| crystal | space group | case | theory | relative volume change [%] |
|---|---|---|---|---|
| Cu2SrSnSe4 | I-42m, No. 121 | 6 GPa | r²SCAN | -11.74 |
| Y3ScO6 | R-3, No. 148 | 4 GPa | HSE | -2.400 |